Simulation summary

With r2SCAN, we obtain for tetragonal Sr4Cu4Sc3AlN4 (space group I4mm, no. 107) a density of states within about 0.4 eV of the Fermi level of 0.272 states/eV per atom and an energy of mixing from SrCuAlN and SrCuScN in the P4/nmm structure of -4.071 meV/atom.
With PBEsol, we obtain for Ag_Pt in tetragonal SrPtGa3 (space group I4mm, no. 107) (1-in-5 replacement) a density of states within about 0.4 eV of the Fermi level of 0.415 states/eV per atom.
Calculations on V_Mg (q = 0) in tetragonal Mg2Rh5CoB2 (space group P4/mbm, no. 127) (supercell size: 40 atoms, reference: pure elements) with PBEsol yield a formation energy of 3.2 eV.
Calculations on orthorhombic Hf4AlGeB2 (space group Amm2, no. 38) with PET-OMat-S (machine-learned potential) yield a volume of 18 Å³ per atom.
With r2SCAN, we obtain for V_Ge (q = 0) in tetragonal AgInGeO4 (space group I-4, no. 82) (supercell of 28 atoms) a net spin moment of the cell of 2 μB and a largest spin moment on one atom of 0.212 μB.
Calculations on LaAl3S6 (space group R3) with r2SCAN yield a mean electron effective mass of 0.37 electron masses.
With PBEsol, we obtain for the (100) surface of FrGaP (space group Immm) (3.9 Å film) an electron affinity of 2.1 eV.
With HSE06, we obtain for Nb_Hf in monoclinic HfGaF5 (space group C2/c, no. 15) (1-in-4 replacement) (remark: doubtful: differences from other cells or methods may come from unequal k-meshes, smearings or other settings) a largest spin moment on one atom of 0.544 μB.
With rVV10, we obtain for an isolated sheet of trigonal As (arsenic) (space group P-3m1, no. 164) (N = 4 layers) a cleavage energy of 0.4 J/m².
With r2SCAN+SOC, we obtain for the (1 1 0) surface of tetragonal MoP (molybdenum phosphide) (space group I41md, no. 109) (5.6 Å thick film) a density of states within about 0.2 eV of the Fermi level of 1.016 states/eV per atom.
With PBEsol, we obtain for a neutral C vacancy (site 4 of 6) in Ta3NbV2C6 (space group P3m1) (48-atom cell) a density of states within about 0.4 eV of the Fermi level of 0.414 states/eV per atom.
Calculations on V_Pt (q = 0) (site 2 of 2) in monoclinic YRh2Pt (space group C2/m, no. 12) (supercell of 36 atoms) with HSE06 yield a density of states within about 0.4 eV of the Fermi level of 0.494 states/eV per atom.